Calculated properties

When YGaTeO6 (P-31c) is calculated with HSE, the computed band gap is 5.3 eV.
We ran HSE on PuAuFrSe$_3$ (Cmcm, orthorhombic) and found that its computed band gap is 0.6 eV.
When TiCr$_2$Ag$_2$S$_6$ (P-31m, trigonal) is calculated with HSE, the computed band gap is 1.4 eV.
When Pd$_2$Co$_2$Ti$_3$As$_4$ (Pm, monoclinic) is calculated with HSE, the computed band gap is 0.0 eV.
When BiSbTe$_3$ (P2$_1$/m, monoclinic) is calculated with GW (G₀W₀@r²SCAN), the computed band gap is 0.9 eV.
We ran HSE on PuPbRb$_2$S$_4$ (P2/m, monoclinic) and found that its computed band gap is 1.0 eV.
We ran HSE on Bi$_2$TlCl$_7$ (P-1, triclinic) and found that its computed band gap is 4.1 eV.
When InNi$_2$Np$_2$ (P4/mbm, tetragonal) is calculated with r²SCAN, the computed band gap is 0.0 eV.
When Ba2Cd2As3 (C2/m) is calculated with HSE, the computed band gap is 0.7 eV.
We ran HSE on Nb$_3$O$_2$Cl$_5$ (Pnnm, orthorhombic) and found that its computed band gap is 1.8 eV.
When VZrTe$_4$ (C2/m, monoclinic) is calculated with HSE, the computed band gap is 0.0 eV.
When BiTl$_3$I$_4$Br$_2$ (C2, monoclinic) is calculated with HSE, the computed band gap is 2.7 eV.
When PtMg$_8$ (I4/mmm, tetragonal) is calculated with r²SCAN, the computed band gap is 0.0 eV.
We ran r²SCAN on Zr2Ta3Fe (P63/mmc) and found that its computed band gap is 0.0 eV.
We ran HSE on V$_2$TlCs$_3$Br$_9$ (C2/m, monoclinic) and found that its computed band gap is 0.6 eV.
When Al2SeO6 (Pnnm) is calculated with HSE, the computed band gap is 4.8 eV.